Q: What does G0W0 from r²SCAN + r²SCAN relaxation energies give for the Ar$_{i}$ defect in ScAl$_{7}$N$_{8}$ (space group Cm, No. 8) (ordered alloy) (remark: the carriers may be the host's own; a lower state may be missing; a charge may not be stable; the host's gap may be too narrow; not converged with the cell's size; not checked against measurements)?
A: The donor level (+/0) above E$_{v}$ is 1.94 eV.